C16H13BN2 [P21] | r2SCAN+rVV10 | hole effective mass along [010] 1.8 m_e
CsTlPuCl6 [#9] | r2SCAN+U | spontaneous magnetization 0.16 T
La6MgTe8 [#225] | r2SCAN+rVV10 (remark: metallic, and in good metals electrons carry most of the heat) | B/G 2.07 | vl 3.82 km/s | shear wave velocity 2.07 km/s | mean sound velocity vm 2.31 km/s | Debye temperature (ΘD) 210 K | κL,min 0.41 W/mK
Rb2CuCl5 [I4mm] | r2SCAN+rVV10 | electron effective mass 7.50 m_e
NaMgSbCl6 [#163] | r2SCAN+rVV10 | energy above the convex hull 27 meV atom⁻¹ | cohesive energy (E_coh) 3.20 eV atom⁻¹ | mass density 2.80 g/cc | heat of formation with spin-orbit effects included -1.677 eV atom⁻¹
Rb4La3CeS8 [#166] | r2SCAN+rVV10 | enthalpy of formation -2.17 eV atom⁻¹
TiMo3B4 [#38] | r2SCAN | electric field gradient (EFG) Vzz at titanium nuclei -0.69 ×10²¹ V/m² | η of the EFG at Ti 0.81 | modulus of the titanium nuclear quadrupole coupling e²Qq/h 4.13 MHz | highest Ti NQR frequency 0.823 MHz
MgAu6Sb [#123] | r2SCAN | first-neighbor distance r(Au–Au) 2.89 Å | nearest-neighbour bond length d(Mg–Au) 2.89 Å | nearest-neighbour bond length d(Au–Sb) 2.90 Å